Computed values

formula  symmetry  theory  result
TlBi2  P6/mmm  r2SCAN+rVV10  unscreened free-carrier plasma energy ħω_p 7.84 eV; lowest of the three principal unscreened plasma energies 7.26 eV; lowest plasmon excitation energy 11.66 eV; plasmonic figure of merit −ε′/ε″ at 633 nm 1.2; absorptance averaged over the solar spectrum in the opaque limit 25 %; daylight transmission at 10 nm thickness 27 %
Sr2CoCuN  P4/mmm  r2SCAN  unscreened free-carrier plasma energy ħω_p 3.29 eV; lowest of the three principal unscreened plasma energies 3.14 eV; absorptance averaged over the solar spectrum in the opaque limit 53 %; daylight transmission at 10 nm thickness 36 %; bandwidth of hyperbolic dispersion 0.00 eV; interband ε_2 averaged over 800–2500 nm 16
Pd5SnBi  P4/mmm  r2SCAN  unscreened free-carrier plasma energy ħω_p 4.42 eV; lowest of the three principal unscreened plasma energies 4.02 eV; plasmonic figure of merit −ε′/ε″ at 633 nm 0.59; absorptance averaged over the solar spectrum in the opaque limit 36 %; daylight transmission at 10 nm thickness 25 %; bandwidth of hyperbolic dispersion 0.00 eV
AuBi2  Fm-3m, cubic  r2SCAN+rVV10  unscreened free-carrier plasma energy ħω_p 6.79 eV; lowest plasmon excitation energy 11.65 eV; plasmonic figure of merit −ε′/ε″ at 633 nm 0.07; absorptance averaged over the solar spectrum in the opaque limit 32 %; daylight transmission at 10 nm thickness 12 %; interband ε_2 averaged over 800–2500 nm 20
Ca3GaAl  Cmcm  r2SCAN  unscreened free-carrier plasma energy ħω_p 4.52 eV; lowest plasmon excitation energy 11.10 eV; plasmonic figure of merit −ε′/ε″ at 633 nm 0.78; absorptance averaged over the solar spectrum in the opaque limit 35 %; daylight transmission at 10 nm thickness 41 %; bandwidth of hyperbolic dispersion 0.00 eV
BaPt2Sn  Pnma, orthorhombic  r2SCAN  unscreened free-carrier plasma energy ħω_p 3.05 eV; lowest of the three principal unscreened plasma energies 2.33 eV; lowest plasmon excitation energy 10.89 eV; plasmonic figure of merit −ε′/ε″ at 633 nm 0.11; absorptance averaged over the solar spectrum in the opaque limit 46 %; daylight transmission at 10 nm thickness 29 %
SrZnC  C2/m, monoclinic  r2SCAN  unscreened free-carrier plasma energy ħω_p 4.21 eV; lowest of the three principal unscreened plasma energies 0.95 eV; lowest plasmon excitation energy 3.57 eV; width Δ(ħω) of the transparency band above the plasmon 0.00 eV; plasmonic figure of merit −ε′/ε″ at 633 nm 0.74; absorptance averaged over the solar spectrum in the opaque limit 45 %
ZrCoIrIn  F-43m, cubic  r2SCAN  unscreened free-carrier plasma energy ħω_p 3.37 eV; lowest plasmon excitation energy 14.20 eV; absorptance averaged over the solar spectrum in the opaque limit 53 %; daylight transmission at 10 nm thickness 23 %; interband ε_2 averaged over 800–2500 nm 19